Task: estimate the PBE0@PBE result for an isolated sheet of HfSSe (P2/m) (3-layer stack).
Answer: calculated lowest direct bandgap 2.081 eV

Task: estimate the PBEsol result for ScCd3(0001) (P63/mmc) (9.6 Å thick).
Answer: surface energy 0.96 J/m2

Q: What does PBE give for B35 iron monogermanide(10-10) (14.3 Å thick)?
A: The WF is 4.39 eV.

Task: estimate the PBE+D3(BJ) result for As at the S position (AsS) (next to 3 W) in TaWS2Se2 (P3m1) (1-in-8 replacement).
Answer: D(E) averaged from about 0.4 eV below to about 0.4 eV above EF 0.463 states/eV per atom